Computed values

orthorhombic CoTeO3 [Pnma, #62] | r2SCAN+U | density: 6.41 g/cm^3 | decomposition energy ΔE_d (compound minus competing phases): 32 meV atom⁻¹
rhombohedral Na2Lu5Au3O10 [R-3m, #166] | r2SCAN | density: 9.55 g/cm^3 | decomposition energy ΔE_d (compound minus competing phases): 55 meV atom⁻¹ | E_coh per atom: 5.79 eV/atom
orthorhombic HgCoMn2Se4 [Pmn21, #31] | r2SCAN | density: 5.68 g/cm^3 | decomposition energy ΔE_d (compound minus competing phases): 12 meV atom⁻¹ | E_coh per atom: 3.32 eV/atom
orthorhombic Ba2Mn3As4 [Amm2, #38] | r2SCAN | density: 5.55 g/cm^3 | decomposition energy ΔE_d (compound minus competing phases): 2 meV atom⁻¹ | E_coh per atom: 3.79 eV/atom
orthorhombic Na2GeSe3 [Cmc21, #36] | r2SCAN+rVV10 | density: 3.48 g/cm^3 | decomposition energy ΔE_d (compound minus competing phases): 45 meV atom⁻¹ | E_coh per atom: 3.25 eV/atom [measured: Na2GeSe3 (monoclinic, second modification): density = 3.76 g/cm³ (experimental density)]
cubic GdMgPd2 [Fm-3m, #225] | r2SCAN | density: 8.48 g/cm^3 | decomposition energy ΔE_d (compound minus competing phases): 52 meV atom⁻¹ | E_coh per atom: 4.21 eV/atom | DOS(E_F): 0.50 per eV per atom
CsTc3Te6 [P-1] | r2SCAN+rVV10 | density: 6.07 g/cm^3 | decomposition energy ΔE_d (compound minus competing phases): 47 meV atom⁻¹ | E_coh per atom: 3.98 eV/atom
monoclinic Cs3SrTlSn3 [Cc, #9] | r2SCAN | density: 4.80 g/cm^3 | decomposition energy ΔE_d (compound minus competing phases): 106 meV atom⁻¹ | E_coh per atom: 2.32 eV/atom
SrCaFe2O6 [R32] | r2SCAN+U | density: 5.02 g/cm^3 | decomposition energy ΔE_d (compound minus competing phases): 17 meV atom⁻¹ | DOS(E_F): 0.12 per eV per atom
AsF3 [R3m] | rev-vdW-DF2 | density: 3.15 g/cm^3 | decomposition energy ΔE_d (compound minus competing phases): 15 meV atom⁻¹
orthorhombic CeNi5As3 [Cmcm, #63] | r2SCAN | density: 8.31 g/cm^3 | decomposition energy ΔE_d (compound minus competing phases): -25 meV atom⁻¹ | DOS(E_F): 0.75 per eV per atom
monoclinic Ho4MnS7 [Cm, #8] | r2SCAN | density: 6.01 g/cm^3 | decomposition energy ΔE_d (compound minus competing phases): 32 meV atom⁻¹
chalcopyrite AgGaSe2 | PBE | density: 5.41 g/cm^3 | E_coh per atom: 3.05 eV/atom [measured: density = 5.71 g/cm³ (single crystal), cohesive energy = 3.651 eV per atom (mass spectrometry)]
HT-CuCN [R3m] | r2SCAN | density: 3.05 g/cm^3 | decomposition energy ΔE_d (compound minus competing phases): 361 meV atom⁻¹ | E_coh per atom: 5.08 eV/atom [measured: CuCN (monoclinic): density = 2.9 g/cm³]
rhombohedral Pt2AgAu [R-3m, #166] | r2SCAN | density: 17.84 g/cm^3 | decomposition energy ΔE_d (compound minus competing phases): 20 meV atom⁻¹ | E_coh per atom: 4.44 eV/atom | DOS(E_F): 0.42 per eV per atom
tetragonal LiMn2F5 [I-42m, #121] | r2SCAN | density: 3.75 g/cm^3 | decomposition energy ΔE_d (compound minus competing phases): 436 meV atom⁻¹ | E_coh per atom: 4.08 eV/atom
Co3Fe2O5(OH)5 [P1] | r2SCAN+rVV10 | density: 4.61 g/cm^3 | decomposition energy ΔE_d (compound minus competing phases): 51 meV atom⁻¹ | E_coh per atom: 4.56 eV/atom
rhombohedral NaZn4Sb3 [R-3m, #166] | r2SCAN | density: 5.48 g/cm^3 | decomposition energy ΔE_d (compound minus competing phases): 24 meV atom⁻¹ | E_coh per atom: 2.00 eV/atom | DOS(E_F): 0.12 per eV per atom
monoclinic MnO(OH)·H2O [P21, #4] | r2SCAN | density: 3.29 g/cm^3 | decomposition energy ΔE_d (compound minus competing phases): 33 meV atom⁻¹ | E_coh per atom: 4.07 eV/atom
monoclinic Tl2ZrSnS4 [C2/c, #15] | r2SCAN+rVV10 | density: 6.25 g/cm^3 | decomposition energy ΔE_d (compound minus competing phases): 5 meV atom⁻¹ | E_coh per atom: 4.32 eV/atom
ThVO3 [Pnma] | r2SCAN+U | density: 8.69 g/cm^3 | decomposition energy ΔE_d (compound minus competing phases): 85 meV atom⁻¹
orthorhombic Li3MnSb2 [Ibam, #72] | r2SCAN | density: 4.18 g/cm^3 | decomposition energy ΔE_d (compound minus competing phases): 49 meV atom⁻¹ | E_coh per atom: 2.71 eV/atom | DOS(E_F): 0.17 per eV per atom
orthorhombic TlHgCl3 [Pnma, #62] | r2SCAN | density: 5.95 g/cm^3 | decomposition energy ΔE_d (compound minus competing phases): -14 meV atom⁻¹ | E_coh per atom: 2.27 eV/atom
tetragonal Ta3Ni5 [P4/mmm, #123] | r2SCAN | density: 13.08 g/cm^3 | decomposition energy ΔE_d (compound minus competing phases): 71 meV atom⁻¹ | E_coh per atom: 6.13 eV/atom | DOS(E_F): 0.68 per eV per atom